Calculated properties

formula; symmetry; case; functional; result; measured
Y2Al2Sn3; C2/m; -; PBEsol, at 300 K with vibrations; atomic volume at room temperature with phonon contributions (PBEsol) 24.40 Å³/atom; -
cubic mercury telluride; F-43m, cubic; -; DFT-r2SCAN; net magnetic moment μ 0.00 μB/atom; -
ScAl2B6; P6/mmm; (11-21) surface; DFT-r2SCAN; surface energy γ 1.86 J m⁻²; -
rhombohedral Sr6CdHfB6O18; R-3, rhombohedral; -; DFT-r2SCAN; volume per atom 12.6 Å³/atom; -
rhombohedral TaLi7O6; R3, rhombohedral; -; DFT-HSE06; "computed smallest direct band-gap energy E_g,dir 6.35 eV; computed band gap with SOC 6.08 eV"; -
monoclinic V2O5H2; C2/m, monoclinic; -; r2SCAN+rVV10; bulk modulus B_0 81 GPa; -
monoclinic VIrO5; C2/c, monoclinic; -; r2SCAN+DMFT at 600 K with no U on the anions; E_g (paramagnetic, DMFT optics) 0.0 eV; -
tetragonal PdWTi2; P4/mmm, tetragonal; -; DFT-r2SCAN; net magnetic moment μ 0.00 μB/atom; -
V6Mo; R-3; (41-50) surface; DFT-r2SCAN; surface energy γ 2.93 J m⁻²; -
orthorhombic Mo3Nb; Immm, orthorhombic; (015) surface plane; DFT-r2SCAN; surface energy γ 3.26 J m⁻²; -
cubic RhBiSe; P2_13, cubic; -; strained cells' levels (r2SCAN, without spin-orbit coupling); hole deformation potential 1.8 eV; -
orthorhombic PTeO5; Pnma, orthorhombic; -; DFT-r2SCAN; "signed spin polarisation of the current (majority +, minority −) 0.00 %; smallest principal plasma frequency 0.36 eV; plasma frequency maximized over polarization directions 3.80 eV; resistivity–mean free path product 48.5 10⁻¹⁶ Ω m²; ρ_0λ along the optimal transport axis 21.8 10⁻¹⁶ Ω m²; v_F (rms) 5.94 10⁵ m/s"; -
chalcopyrite copper gallium telluride; I-42d, tetragonal; -; r2SCAN+rVV10; "volumetric mass density 6.00 g/cm3; formation energy with respect to competing phases -33 meV/atom; cohesive energy 3.36 eV/atom"; density 5.99 g/cm³ (chalcopyrite), cohesive energy 3.239 eV per atom (heat of atomization)
ZrTiC; C2/m; (100) surface; DFT-r2SCAN; surface energy γ 1.73 J m⁻²; -
monoclinic Ca2Ge3O8; C2/m, monoclinic; -; r2SCAN+U; "modulus of rigidity (G) 64 GPa; Young's modulus of elasticity 168 GPa"; -
triclinic V2AgO6; P-1, triclinic; (100) surface plane; DFT-r2SCAN; surface energy γ 0.58 J m⁻²; -
TiV3; P4/nmm; -; DFT-r2SCAN; net magnetic moment μ 0.00 μB/atom; -
orthorhombic SnGeO4; Cmmm, orthorhombic; -; Boltzmann equation in r2SCAN; "wave-like tunneling fraction of the lattice thermal conductivity at room temperature from the Boltzmann transport equation with r2SCAN 0.85 %; anisotropy factor κ_lat(max)/κ_lat(min) at room temperature from the BTE with the r2SCAN meta-GGA 1.50; lattice thermal conductivity along the least conductive direction at room temperature (BTE, r2SCAN) 25.81 W/(m·K); r2SCAN Boltzmann-equation mean phonon linewidth relative to frequency at room temperature 1.06 %; lattice thermal conductivity (κ_xx + κ_yy + κ_zz)/3 at room temperature (r2SCAN, BTE) 33.30 W/(m·K)"; -
trigonal V3N2; P31m, trigonal; -; DFT-r2SCAN; "volumetric mass density 6.18 g/cm3; formation energy with respect to competing phases 74 meV/atom; cohesive energy 5.84 eV/atom; density of states at the Fermi level 0.55 per eV per atom"; -
tetragonal Sn2TiO4; P4_2/mbc, tetragonal; -; DFT-r2SCAN; "aa component of the lattice thermal conductivity tensor at room temperature (BTE with r2SCAN force constants) 2.04 W/(m·K); phonon thermal conductivity along b at room temperature from r²SCAN Boltzmann transport calculations 2.04 W/(m·K); lattice thermal conductivity κ_L in the c direction at room temperature from the phonon BTE with the r2SCAN functional 5.64 W/(m·K); Λ_50 at room temperature (phonon BTE, r2SCAN) 21.5 nm; lattice contribution to the thermal conductivity at room temperature (directional average, single isotope per element, r2SCAN + BTE) 3.27 W/(m·K); Γ_4ph/Γ_total of heat-carrying phonons at room temperature (r2SCAN, BTE) 15.3 %"; -
trigonal CrScTeO6; P321, trigonal; -; DFT-r2SCAN; volume per atom 11.1 Å³/atom; -
rhombohedral Au3Rb3As2; R-3m, rhombohedral; -; r2SCAN+rVV10; ΔE_f -0.55 eV/atom; -
orthorhombic AlSiCN; Pmn2_1, orthorhombic; -; DFT-r2SCAN; "volumetric mass density 3.24 g/cm3; formation energy with respect to competing phases 53 meV/atom; cohesive energy 6.08 eV/atom"; -
orthorhombic Nb2KS4; Imm2, orthorhombic; wavelength: 1240, thickness: 10; DFT-r2SCAN; difference in %R between polarizations (λ = 1240 nm) 16 points; -